{"compound": "orthorhombic GdFeCoNi3(001)", "space_group": "Amm2", "method": "r2SCAN", "surface energy [J/m2]": 1.90}
{"compound": "MgGa2SiAs4", "space_group": "I-42m", "method": "HSE06", "highest vibration at Γ, without the longitudinal shift, in HSE06 [cm⁻¹]": 394, "strength of the strongest infrared line in HSE06 [km/mol per formula unit]": 476, "strength per volume of all the infrared lines in HSE06 [km/mol per Å³]": 10.27, "share of the strongest infrared line in the strength of all, in HSE06 [%]": 25}
{"compound": "tetragonal Li2Nb5Pd", "space_group": "P4/nmm", "system": "spin-orbit: if heavy", "method": "r2SCAN", "logarithmic mean energy of the phonons that couple in r2SCAN, with any correction for spin-orbit coupling [meV]": 13.2, "London penetration depth without defects in r2SCAN, with any correction for spin-orbit coupling [nm]": 58, "coherence length without defects in r2SCAN, with any correction for spin-orbit coupling [nm]": 30, "spread of the superconducting gap over the Fermi surface in r2SCAN, with any correction for spin-orbit coupling [%]": 69, "product of λ and the phonons' mean square energy in r2SCAN, with any correction for spin-orbit coupling [meV²]": 291, "thermodynamic critical field at 0 K [mT]": 139}
{"compound": "orthorhombic V2O5", "space_group": "P2_12_12_1", "method": "r2SCAN+U", "shear modulus [GPa]": 33, "Young's modulus [GPa]": 75}